First-principles data

Compound & System & Method & Remark & Result \\
\hline
β-Ga2O3 (C2/m) with Si on 8.33% of the Ga sites (3.2×10²¹ cm⁻³) & periodic array of neutral dopants, site beside 4 O, at the undoped r2SCAN lattice, no spin-orbit coupling & r2SCAN meta-GGA & the same calculation in HSE06 missed its lab check & computed ΔE$_{g}$ (undoped host, same electron density, jellium background) -0.043 eV; absorption-edge upshift ΔE (undoped host + jellium, same electron concentration n) 1.880 eV; m*$_{opt}$ (undoped host + jellium, same electron concentration) 0.591 m₀; unscreened plasma energy E$_{p}$ of the undoped host with an equal conduction-electron density on a uniform positive background 2.72 eV \\
Si$_{3}$Ge (space group P-4m2) with 4.17% of the Si atoms replaced by As (1.5×10²¹ cm⁻³) & ordered alloy, periodic array of neutral dopants, site beside 2 Si and 2 Ge, at the undoped r2SCAN lattice, site symmetry mm2, no spin-orbit coupling & r2SCAN meta-GGA & the same calculation in HSE06 missed its lab check; another form is close in energy, and other methods may prefer it & computed ΔE$_{g}$ (undoped host, same electron density, jellium background) -0.006 eV \\
arsenic-doped 2H-MoSe$_{2}$ (P63/mmc) at a doping level of 6.7×10²⁰ atoms/cm³ (2.08% Se-site substitution) & periodically doped bulk layered solid, neutral dopants, cell held at the pristine r2SCAN+rVV10 size and shape, no spin-orbit interaction & r²SCAN on r²SCAN+rVV10 geometries & the same calculation in HSE06 missed its lab check & computed shift in band-gap energy when the undoped host is given as many holes, balanced by a uniform negative background charge 0.009 eV \\
Ga-site-doped GaAs (F-43m) with 6.9×10²⁰ Mg atoms per cm³ (3.12% of that sublattice) & neutral dopants in a periodic supercell, undoped r2SCAN lattice parameters, without SOC & HSE06 on r²SCAN geometries & this method missed its lab check & computed shift in band-gap energy when the undoped host is given as many holes, balanced by a uniform negative background charge -0.017 eV; absorption-edge upshift ΔE (undoped host + jellium, same hole concentration p) 0.424 eV; optical effective mass of the undoped host with the same number of holes in a jellium background 0.401 m₀; unscreened Drude plasma frequency of the pure host with equivalent jellium-compensated hole doping 1.54 eV \\
As-site-doped GaAs (F-43m) with 6.9×10²⁰ S atoms per cm³ (3.12% of that sublattice) & neutral dopants in a periodic supercell, undoped r2SCAN lattice parameters, without SOC & HSE06 on r²SCAN geometries & this method missed its lab check & computed ΔE$_{g}$ (undoped host, same electron density, jellium background) -0.016 eV \\
InP (F-43m) with Te on 3.7% of the P sites (7.3×10²⁰ cm⁻³) & periodic array of neutral dopants, at the undoped r2SCAN+rVV10 lattice, no spin-orbit coupling & TASK on r²SCAN geometries & the same calculation in HSE06 missed its lab check & computed ΔE$_{g}$ (undoped host, same electron density, jellium background) -0.026 eV \\
crystalline InGaZnO$_{4}$ (R3m) at a substitutional Al doping level of 3.1×10²¹/cm³ (Zn-site fraction 25%) & crystal with separate Ga and Zn layers, neutral dopants in a periodic supercell, undoped r2SCAN lattice parameters, without SOC & HSE06 on r²SCAN geometries & this method missed its lab check & computed ΔE$_{g}$ (undoped host, same electron density, jellium background) -0.244 eV; absorption-edge upshift ΔE (undoped host + jellium, same electron concentration n) 1.878 eV; m*$_{opt}$ (undoped host + jellium, same electron concentration) 0.610 m₀; unscreened plasma energy E$_{p}$ of the undoped host with an equal conduction-electron density on a uniform positive background 2.63 eV \\
β-Ga2O3 (C2/m) with Cl on 1.67% of the O sites (9.5×10²⁰ cm⁻³) & periodic array of neutral dopants, site beside 3 Ga (1 of them tetrahedral), at the undoped r2SCAN lattice, no spin-orbit coupling & HSE06 on r²SCAN geometries & this method missed its lab check & computed ΔE$_{g}$ (undoped host, same electron density, jellium background) -0.108 eV; absorption-edge upshift ΔE (undoped host + jellium, same electron concentration n) 0.978 eV; m*$_{opt}$ (undoped host + jellium, same electron concentration) 0.404 m₀; unscreened plasma energy E$_{p}$ of the undoped host with an equal conduction-electron density on a uniform positive background 1.80 eV \\
bromine-doped 2H-WS$_{2}$ (P63/mmc) at a doping level of 5.7×10²⁰ atoms/cm³ (1.56% S-site substitution) & periodically doped bulk layered solid, neutral dopants, cell held at the pristine r2SCAN+rVV10 size and shape, no spin-orbit interaction & r²SCAN on r²SCAN+rVV10 geometries & the same calculation in HSE06 missed its lab check & computed ΔE$_{g}$ (undoped host, same electron density, jellium background) -0.002 eV \\
Si-substituted InP (F-43m, P-site dopant fraction 6.25%, dopant concentration 1.2×10²¹ cm⁻³) & periodic impurity array (q = 0), undoped r2SCAN+rVV10 latt. params., w/o SOC & HSE06 on r²SCAN geometries & this method missed its lab check & computed shift in band-gap energy when the undoped host is given as many holes, balanced by a uniform negative background charge -0.009 eV; absorption-edge upshift ΔE (undoped host + jellium, same hole concentration p) 0.531 eV; optical effective mass of the undoped host with the same number of holes in a jellium background 0.523 m₀; unscreened Drude plasma frequency of the pure host with equivalent jellium-compensated hole doping 1.80 eV \\
phosphorus-doped 2H-WS$_{2}$ (P63/mmc) at a doping level of 5.7×10²⁰ atoms/cm³ (1.56% S-site substitution) & periodically doped bulk layered solid, neutral dopants, cell held at the pristine r2SCAN+rVV10 size and shape, no spin-orbit interaction & LAK on r²SCAN+rVV10 geometries & the same calculation in HSE06 missed its lab check & computed shift in band-gap energy when the undoped host is given as many holes, balanced by a uniform negative background charge 0.003 eV; optical effective mass of the undoped host with the same number of holes in a jellium background 0.744 m₀; unscreened Drude plasma frequency of the pure host with equivalent jellium-compensated hole doping 1.03 eV \\
Be-substituted InAs (F-43m, In-site dopant fraction 6.25%, dopant concentration 1.1×10²¹ cm⁻³) & periodic impurity array (q = 0), undoped r2SCAN+rVV10 latt. params., w/o SOC & HSE06 on r²SCAN geometries & this method missed its lab check & computed shift in band-gap energy when the undoped host is given as many holes, balanced by a uniform negative background charge -0.011 eV; absorption-edge upshift ΔE (undoped host + jellium, same hole concentration p) 0.585 eV; optical effective mass of the undoped host with the same number of holes in a jellium background 0.478 m₀; unscreened Drude plasma frequency of the pure host with equivalent jellium-compensated hole doping 1.79 eV \\
2H-phase MoTe$_{2}$ (P63/mmc) with 12.5% substitution of Ta for Mo (dopant density 1.6×10²¹ cm⁻³) & periodically doped bulk layered solid, neutral dopants, cell held at the pristine r2SCAN+rVV10 size and shape, no spin-orbit interaction & TASK on r²SCAN+rVV10 geometries & the same calculation in HSE06 missed its lab check & computed shift in band-gap energy when the undoped host is given as many holes, balanced by a uniform negative background charge 0.007 eV \\
Sb-doped Si$_{3}$Ge (P-4m2, 3.12% of Ge sites substituted, 3.8×10²⁰ cm⁻³) & neutral dopants arranged periodically in an ordered alloy, fixed undoped r2SCAN cell, without spin-orbit interaction & TASK on r²SCAN geometries & the same calculation in HSE06 missed its lab check & computed ΔE$_{g}$ (undoped host, same electron density, jellium background) -0.014 eV \\
ZnO:Hf (P6_3mc, N_Hf = 5.9×10²⁰ cm⁻³, substitutional on 1.39% of the Zn sublattice) & neutral dopants in a periodic supercell, undoped r2SCAN lattice parameters, without SOC & TASK on r²SCAN geometries & the same calculation in HSE06 missed its lab check & computed ΔE$_{g}$ (undoped host, same electron density, jellium background) -0.061 eV; absorption-edge upshift ΔE (undoped host + jellium, same electron concentration n) 1.230 eV; m*$_{opt}$ (undoped host + jellium, same electron concentration) 0.458 m₀; unscreened plasma energy E$_{p}$ of the undoped host with an equal conduction-electron density on a uniform positive background 1.88 eV \\
P63mc phase of ZnO incorporating 1.2×10²¹ Nb atoms per cm³ in place of 2.78% of its Zn atoms & periodic array of neutral dopants, at the undoped r2SCAN lattice, site symmetry m, no spin-orbit coupling & TASK on r²SCAN geometries & the same calculation in HSE06 missed its lab check; another form is close in energy, and other methods may prefer it & computed ΔE$_{g}$ (undoped host, same electron density, jellium background) -0.068 eV; absorption-edge upshift ΔE (undoped host + jellium, same electron concentration n) 1.225 eV; m*$_{opt}$ (undoped host + jellium, same electron concentration) 0.458 m₀; unscreened plasma energy E$_{p}$ of the undoped host with an equal conduction-electron density on a uniform positive background 1.88 eV \\
heavily doped Si (Fd-3m) with Te substituting for 1.56% of the host atoms (7.7×10²⁰ cm⁻³) & neutral dopants in a periodic supercell, undoped r2SCAN lattice parameters, without SOC & TASK on r²SCAN geometries & the same calculation in HSE06 missed its lab check & computed ΔE$_{g}$ (undoped host, same electron density, jellium background) -0.034 eV; m*$_{opt}$ (undoped host + jellium, same electron concentration) 0.358 m₀; unscreened plasma energy E$_{p}$ of the undoped host with an equal conduction-electron density on a uniform positive background 2.44 eV \\
P63mc phase of ZnO incorporating 2.6×10²¹ Ga atoms per cm³ in place of 6.25% of its Zn atoms & neutral dopants in a periodic supercell, undoped r2SCAN lattice parameters, without SOC & TASK on r²SCAN geometries & the same calculation in HSE06 missed its lab check & computed ΔE$_{g}$ (undoped host, same electron density, jellium background) -0.145 eV; absorption-edge upshift ΔE (undoped host + jellium, same electron concentration n) 1.833 eV; m*$_{opt}$ (undoped host + jellium, same electron concentration) 0.556 m₀; unscreened plasma energy E$_{p}$ of the undoped host with an equal conduction-electron density on a uniform positive background 2.56 eV \\
3C-SiC (F-43m) with Ga on 3.12% of the Si sites (1.5×10²¹ cm⁻³) & periodic array of neutral dopants, at the undoped r2SCAN lattice, no spin-orbit coupling & LAK on r²SCAN geometries & the same calculation in HSE06 missed its lab check & computed shift in band-gap energy when the undoped host is given as many holes, balanced by a uniform negative background charge 0.041 eV; optical effective mass of the undoped host with the same number of holes in a jellium background 0.713 m₀; unscreened Drude plasma frequency of the pure host with equivalent jellium-compensated hole doping 1.71 eV \\
crystalline InGaZnO$_{4}$ (R3m) at a substitutional Nb doping level of 3.1×10²¹/cm³ (Zn-site fraction 25%) & crystal with separate Ga and Zn layers, neutral dopants in a periodic supercell, undoped r2SCAN lattice parameters, without SOC & LAK on r²SCAN geometries & the same calculation in HSE06 missed its lab check & computed ΔE$_{g}$ (undoped host, same electron density, jellium background) 0.034 eV; absorption-edge upshift ΔE (undoped host + jellium, same electron concentration n) 2.003 eV; m*$_{opt}$ (undoped host + jellium, same electron concentration) 0.644 m₀; unscreened plasma energy E$_{p}$ of the undoped host with an equal conduction-electron density on a uniform positive background 2.56 eV \\
P63mc phase of GaN incorporating 2.7×10²¹ Mg atoms per cm³ in place of 6.25% of its Ga atoms & neutral dopants in a periodic supercell, undoped r2SCAN lattice parameters, without SOC & TASK on r²SCAN geometries & the same calculation in HSE06 missed its lab check & computed shift in band-gap energy when the undoped host is given as many holes, balanced by a uniform negative background charge 0.077 eV; absorption-edge upshift ΔE (undoped host + jellium, same hole concentration p) 0.566 eV; optical effective mass of the undoped host with the same number of holes in a jellium background 1.40 m₀; unscreened Drude plasma frequency of the pure host with equivalent jellium-compensated hole doping 1.64 eV \\
3C-SiC (F-43m) with Bi on 1.56% of the C sites (7.6×10²⁰ cm⁻³) & periodic array of neutral dopants, at the undoped r2SCAN lattice, no spin-orbit coupling & r2SCAN meta-GGA & the same calculation in HSE06 missed its lab check & computed ΔE$_{g}$ (undoped host, same electron density, jellium background) -0.006 eV; m*$_{opt}$ (undoped host + jellium, same electron concentration) 0.343 m₀; unscreened plasma energy E$_{p}$ of the undoped host with an equal conduction-electron density on a uniform positive background 1.74 eV \\
SiGe (F-43m) with P on 3.7% of the Si sites (8.7×10²⁰ cm⁻³) & ordered alloy, periodic array of neutral dopants, at the undoped r2SCAN lattice, no spin-orbit coupling & TASK on r²SCAN geometries & the same calculation in HSE06 missed its lab check & computed ΔE$_{g}$ (undoped host, same electron density, jellium background) -0.029 eV; m*$_{opt}$ (undoped host + jellium, same electron concentration) 0.359 m₀; unscreened plasma energy E$_{p}$ of the undoped host with an equal conduction-electron density on a uniform positive background 1.82 eV \\
SnO2 (P42/mnm) with Ta on 4.17% of the Sn sites (1.1×10²¹ cm⁻³) & periodic array of neutral dopants, at the undoped r2SCAN lattice, no spin-orbit coupling & TASK on r²SCAN geometries & the same calculation in HSE06 missed its lab check & computed ΔE$_{g}$ (undoped host, same electron density, jellium background) -0.021 eV; absorption-edge upshift ΔE (undoped host + jellium, same electron concentration n) 1.390 eV; m*$_{opt}$ (undoped host + jellium, same electron concentration) 0.412 m₀; unscreened plasma energy E$_{p}$ of the undoped host with an equal conduction-electron density on a uniform positive background 1.96 eV \\
Si3Ge (P-4m2) with Ga on 6.25% of the Ge sites (7.5×10²⁰ cm⁻³) & ordered alloy, periodic array of neutral dopants, at the undoped r2SCAN lattice, no spin-orbit coupling & TASK on r²SCAN geometries & the same calculation in HSE06 missed its lab check & computed shift in band-gap energy when the undoped host is given as many holes, balanced by a uniform negative background charge 0.017 eV; optical effective mass of the undoped host with the same number of holes in a jellium background 0.316 m₀; unscreened Drude plasma frequency of the pure host with equivalent jellium-compensated hole doping 1.81 eV \\
2H-phase MoSe$_{2}$ (P63/mmc) with 12.5% substitution of Ta for Mo (dopant density 2.0×10²¹ cm⁻³) & periodically doped bulk layered solid, neutral dopants, cell held at the pristine r2SCAN+rVV10 size and shape, no spin-orbit interaction & r²SCAN on r²SCAN+rVV10 geometries & the same calculation in HSE06 missed its lab check & computed shift in band-gap energy when the undoped host is given as many holes, balanced by a uniform negative background charge 0.016 eV \\
β-Ga2O3 (C2/m) with Cl on 5.56% of the O sites (3.2×10²¹ cm⁻³) & periodic array of neutral dopants, site beside 3 Ga (1 of them tetrahedral), at the undoped r2SCAN lattice, no spin-orbit coupling & TASK on r²SCAN geometries & the same calculation in HSE06 missed its lab check & computed ΔE$_{g}$ (undoped host, same electron density, jellium background) -0.112 eV; absorption-edge upshift ΔE (undoped host + jellium, same electron concentration n) 1.733 eV; m*$_{opt}$ (undoped host + jellium, same electron concentration) 0.593 m₀; unscreened plasma energy E$_{p}$ of the undoped host with an equal conduction-electron density on a uniform positive background 2.72 eV \\
Ge-site-doped SiGe (F-43m) with 7.3×10²⁰ P atoms per cm³ (3.12% of that sublattice) & neutral dopants arranged periodically in an ordered alloy, fixed undoped r2SCAN cell, without spin-orbit interaction & TASK on r²SCAN geometries & the same calculation in HSE06 missed its lab check & computed ΔE$_{g}$ (undoped host, same electron density, jellium background) -0.025 eV; m*$_{opt}$ (undoped host + jellium, same electron concentration) 0.352 m₀; unscreened plasma energy E$_{p}$ of the undoped host with an equal conduction-electron density on a uniform positive background 1.69 eV \\
ZnO (P63mc) with Si on 2.08% of the Zn sites (8.8×10²⁰ cm⁻³) & periodic array of neutral dopants, at the undoped r2SCAN lattice, no spin-orbit coupling & HSE06 on r²SCAN geometries & this method missed its lab check & computed ΔE$_{g}$ (undoped host, same electron density, jellium background) -0.192 eV; absorption-edge upshift ΔE (undoped host + jellium, same electron concentration n) 1.503 eV; m*$_{opt}$ (undoped host + jellium, same electron concentration) 0.479 m₀; unscreened plasma energy E$_{p}$ of the undoped host with an equal conduction-electron density on a uniform positive background 2.25 eV \\
Ga-doped Si$_{3}$Ge (P-4m2, 2.08% of Ge sites substituted, 2.5×10²⁰ cm⁻³) & neutral dopants arranged periodically in an ordered alloy, fixed undoped r2SCAN cell, without spin-orbit interaction & r2SCAN meta-GGA & the same calculation in HSE06 missed its lab check & computed shift in band-gap energy when the undoped host is given as many holes, balanced by a uniform negative background charge 0.005 eV; optical effective mass of the undoped host with the same number of holes in a jellium background 0.317 m₀; unscreened Drude plasma frequency of the pure host with equivalent jellium-compensated hole doping 1.04 eV \\
In-doped Si$_{3}$Ge (P-4m2, 2.08% of Ge sites substituted, 2.5×10²⁰ cm⁻³) & neutral dopants arranged periodically in an ordered alloy, fixed undoped r2SCAN cell, without spin-orbit interaction & LAK on r²SCAN geometries & the same calculation in HSE06 missed its lab check & computed shift in band-gap energy when the undoped host is given as many holes, balanced by a uniform negative background charge 0.005 eV; optical effective mass of the undoped host with the same number of holes in a jellium background 0.331 m₀; unscreened Drude plasma frequency of the pure host with equivalent jellium-compensated hole doping 1.02 eV \\
3C-SiC (space group F-43m) doped with 1.5×10²¹ cm⁻³ P occupying 3.12% of the C sites & neutral dopants in a periodic supercell, undoped r2SCAN lattice parameters, without SOC & HSE06 on r²SCAN geometries & this method missed its lab check & computed ΔE$_{g}$ (undoped host, same electron density, jellium background) -0.052 eV; m*$_{opt}$ (undoped host + jellium, same electron concentration) 0.358 m₀; unscreened plasma energy E$_{p}$ of the undoped host with an equal conduction-electron density on a uniform positive background 2.41 eV \\